Computed values

r²SCAN+rVV10 and r²SCAN predicts that MoSeS (P-6m2) has a longitudinal piezoelectric e constant maximised over direction of 0.00 C/m², a largest longitudinal piezoelectric charge coefficient of 0.0 pC/N, a largest shear piezoelectric modulus d of 0.1 pC/N, an absolute hydrostatic piezoelectric constant dh of 0.0 pC/N, a largest longitudinal piezoelectric voltage constant of 0.2 mV m/N and a largest electromechanical coupling k_t² of 0.0 %.
r2SCAN predicts that Ba2WMoO8 (I-4) has a longitudinal piezoelectric e constant maximised over direction of 0.01 C/m², a largest longitudinal piezoelectric charge coefficient of 0.2 pC/N, a largest shear piezoelectric modulus d of 0.5 pC/N, an absolute hydrostatic piezoelectric constant dh of 0.0 pC/N, a largest longitudinal piezoelectric voltage constant of 2.2 mV m/N and a largest electromechanical coupling k_t² of 0.0 %.
r2SCAN gives Zn3WN4 (I-42m) a longitudinal piezoelectric e constant maximised over direction of 0.38 C/m², a largest longitudinal piezoelectric charge coefficient of 2.1 pC/N, a largest shear piezoelectric modulus d of 4.2 pC/N, an absolute hydrostatic piezoelectric constant dh of 0.0 pC/N, a largest longitudinal piezoelectric voltage constant of 18.9 mV m/N and a largest electromechanical coupling k_t² of 0.5 %.
r2SCAN predicts that Na2In2SiS6 (Cc) has a longitudinal piezoelectric e constant maximised over direction of 0.29 C/m², a largest longitudinal piezoelectric charge coefficient of 16.1 pC/N, a largest shear piezoelectric modulus d of 26.7 pC/N, an absolute hydrostatic piezoelectric constant dh of 3.2 pC/N, a largest longitudinal piezoelectric voltage constant of 201 mV m/N and a largest electromechanical coupling k_t² of 3.0 %.
r2SCAN predicts that Mg3HgO4 (Pmn2_1) has a longitudinal piezoelectric e constant maximised over direction of 1.34 C/m², a largest longitudinal piezoelectric charge coefficient of 15.1 pC/N, a largest shear piezoelectric modulus d of 20.9 pC/N, an absolute hydrostatic piezoelectric constant dh of 0.1 pC/N, a largest longitudinal piezoelectric voltage constant of 130 mV m/N and a largest electromechanical coupling k_t² of 10.6 %.
r2SCAN predicts that CuSc5Se8 (F-43m) has a longitudinal piezoelectric e constant maximised over direction of 0.04 C/m², a largest longitudinal piezoelectric charge coefficient of 0.7 pC/N, a largest shear piezoelectric modulus d of 1.1 pC/N, an absolute hydrostatic piezoelectric constant dh of 0.0 pC/N, a largest longitudinal piezoelectric voltage constant of 4.9 mV m/N and a largest electromechanical coupling k_t² of 0.0 %.
r²SCAN+rVV10 and r²SCAN gives BaAgAuGeSe4 (C2) a longitudinal piezoelectric e constant maximised over direction of 0.21 C/m², a largest longitudinal piezoelectric charge coefficient of 14.7 pC/N, an absolute hydrostatic piezoelectric constant dh of 0.9 pC/N, a largest longitudinal piezoelectric voltage constant of 120 mV m/N, a largest electromechanical coupling k_t² of 0.9 % and a maximum effective transverse piezoelectric coefficient e31,f of 0.35 C/m².
r2SCAN gives AsPO5 (P212121) a longitudinal piezoelectric e constant maximised over direction of 0.08 C/m², a largest longitudinal piezoelectric charge coefficient of 0.4 pC/N, a largest shear piezoelectric modulus d of 1.0 pC/N, an absolute hydrostatic piezoelectric constant dh of 0.0 pC/N, a largest longitudinal piezoelectric voltage constant of 5.4 mV m/N and a largest electromechanical coupling k_t² of 0.0 %.
r2SCAN gives CuPN2 (I-42d) a longitudinal piezoelectric e constant maximised over direction of 0.19 C/m², a largest longitudinal piezoelectric charge coefficient of 0.7 pC/N, a largest shear piezoelectric modulus d of 1.4 pC/N, an absolute hydrostatic piezoelectric constant dh of 0.0 pC/N, a largest longitudinal piezoelectric voltage constant of 7.9 mV m/N and a largest electromechanical coupling k_t² of 0.1 %.
r2SCAN gives CaAl2As2O7 (R32) a longitudinal piezoelectric e constant maximised over direction of 0.23 C/m², a largest longitudinal piezoelectric charge coefficient of 2.8 pC/N, a largest shear piezoelectric modulus d of 5.7 pC/N, an absolute hydrostatic piezoelectric constant dh of 0.0 pC/N, a largest longitudinal piezoelectric voltage constant of 40.0 mV m/N and a largest electromechanical coupling k_t² of 0.5 %.
r2SCAN gives β-NaCaAlF6 a longitudinal piezoelectric e constant maximised over direction of 0.02 C/m², a largest longitudinal piezoelectric charge coefficient of 0.5 pC/N, a largest shear piezoelectric modulus d of 1.1 pC/N, an absolute hydrostatic piezoelectric constant dh of 0.0 pC/N, a largest longitudinal piezoelectric voltage constant of 10.1 mV m/N and a largest electromechanical coupling k_t² of 0.0 %.
r²SCAN+U and HSE06 gives Cs2CoSiO4 (Cmc2_1) a longitudinal piezoelectric e constant maximised over direction of 0.02 C/m², a largest longitudinal piezoelectric charge coefficient of 1.5 pC/N, an absolute hydrostatic piezoelectric constant dh of 0.5 pC/N, a largest electromechanical coupling k_t² of 0.0 %, a maximum thickness-shear electromechanical coupling coefficient k² of 0.2 % and a maximum effective transverse piezoelectric coefficient e31,f of 0.08 C/m².
r2SCAN predicts that CaZnO2 (Pna2_1) has a longitudinal piezoelectric e constant maximised over direction of 2.25 C/m², a largest longitudinal piezoelectric charge coefficient of 248 pC/N, a largest shear piezoelectric modulus d of 303 pC/N, an absolute hydrostatic piezoelectric constant dh of 69.3 pC/N, a largest longitudinal piezoelectric voltage constant of 313 mV m/N and a largest electromechanical coupling k_t² of 39.5 %.
r²SCAN+U and PBEsol+U gives PdCrSbO6 (P4_2nm) a longitudinal piezoelectric e constant maximised over direction of 0.08 C/m², a largest longitudinal piezoelectric charge coefficient of 0.2 pC/N, a largest shear piezoelectric modulus d of 0.3 pC/N, an absolute hydrostatic piezoelectric constant dh of 0.1 pC/N, a largest longitudinal piezoelectric voltage constant of 1.5 mV m/N and a largest electromechanical coupling k_t² of 0.0 %.
r²SCAN+rVV10 and r²SCAN gives MgSnAsP (I2_12_12_1) a longitudinal piezoelectric e constant maximised over direction of 0.12 C/m², a largest longitudinal piezoelectric charge coefficient of 1.7 pC/N, a largest shear piezoelectric modulus d of 3.0 pC/N, an absolute hydrostatic piezoelectric constant dh of 0.0 pC/N, a largest longitudinal piezoelectric voltage constant of 16.9 mV m/N and a largest electromechanical coupling k_t² of 0.1 %.
r2SCAN gives wurtz-stannite Ag2CdSiS4 a longitudinal piezoelectric e constant maximised over direction of 0.47 C/m², a largest longitudinal piezoelectric charge coefficient of 9.4 pC/N, a largest shear piezoelectric modulus d of 17.4 pC/N, an absolute hydrostatic piezoelectric constant dh of 0.6 pC/N, a largest longitudinal piezoelectric voltage constant of 109 mV m/N and a largest electromechanical coupling k_t² of 2.6 %.
r²SCAN+U and HSE06 gives Cr3B7O13Br (F-43c) a longitudinal piezoelectric e constant maximised over direction of 0.58 C/m², a largest longitudinal piezoelectric charge coefficient of 3.1 pC/N, a largest shear piezoelectric modulus d of 5.4 pC/N, an absolute hydrostatic piezoelectric constant dh of 0.0 pC/N, a largest longitudinal piezoelectric voltage constant of 36.7 mV m/N and a largest electromechanical coupling k_t² of 1.4 %.
r²SCAN+U and HSE06 predicts that Sc2VMoO6 (R3) has a longitudinal piezoelectric e constant maximised over direction of 0.91 C/m², a largest longitudinal piezoelectric charge coefficient of 6.9 pC/N, a largest shear piezoelectric modulus d of 13.7 pC/N, an absolute hydrostatic piezoelectric constant dh of 0.5 pC/N, a largest longitudinal piezoelectric voltage constant of 47.3 mV m/N and a largest electromechanical coupling k_t² of 1.9 %.
r²SCAN+rVV10 and r²SCAN predicts that SnSb2Se5 (P1) has a longitudinal piezoelectric e constant maximised over direction of 0.42 C/m², a largest longitudinal piezoelectric charge coefficient of 26.8 pC/N, an absolute hydrostatic piezoelectric constant dh of 20.0 pC/N, a largest longitudinal piezoelectric voltage constant of 314 mV m/N, a largest electromechanical coupling k_t² of 6.8 % and a maximum thickness-shear electromechanical coupling coefficient k² of 9.8 %.
r²SCAN and HSE06 predicts that NaNpO2(CO3) (Pmn2_1) has a longitudinal piezoelectric e constant maximised over direction of 0.35 C/m², a largest longitudinal piezoelectric voltage constant of 337 mV m/N, a largest electromechanical coupling k_t² of 2.4 % and a maximum effective transverse piezoelectric coefficient e31,f of 0.54 C/m².
r2SCAN predicts that CuBe2GaS4 (I-42m) has a longitudinal piezoelectric e constant maximised over direction of 0.12 C/m², a largest longitudinal piezoelectric charge coefficient of 0.9 pC/N, a largest shear piezoelectric modulus d of 2.0 pC/N, an absolute hydrostatic piezoelectric constant dh of 0.0 pC/N, a largest longitudinal piezoelectric voltage constant of 12.0 mV m/N and a largest electromechanical coupling k_t² of 0.1 %.
r2SCAN predicts that La4O4Se3 (Amm2) has a longitudinal piezoelectric e constant maximised over direction of 1.23 C/m², an absolute hydrostatic piezoelectric constant dh of 1.1 pC/N, a largest longitudinal piezoelectric voltage constant of 177 mV m/N, a largest electromechanical coupling k_t² of 5.3 %, a maximum thickness-shear electromechanical coupling coefficient k² of 42.9 % and a maximum effective transverse piezoelectric coefficient e31,f of 2.79 C/m².
r2SCAN gives beta-NaFeO2-type lithium gallium selenide a longitudinal piezoelectric e constant maximised over direction of 0.11 C/m², a largest longitudinal piezoelectric charge coefficient of 2.4 pC/N, a largest shear piezoelectric modulus d of 6.2 pC/N, an absolute hydrostatic piezoelectric constant dh of 0.9 pC/N, a largest longitudinal piezoelectric voltage constant of 33.2 mV m/N and a largest electromechanical coupling k_t² of 0.2 %.
r²SCAN and HSE06 gives Y2MnO2Se2 (P-4m2) a longitudinal piezoelectric e constant maximised over direction of 0.32 C/m², a largest longitudinal piezoelectric charge coefficient of 6.1 pC/N, a largest shear piezoelectric modulus d of 15.8 pC/N, an absolute hydrostatic piezoelectric constant dh of 0.0 pC/N, a largest longitudinal piezoelectric voltage constant of 40.9 mV m/N and a largest electromechanical coupling k_t² of 0.5 %.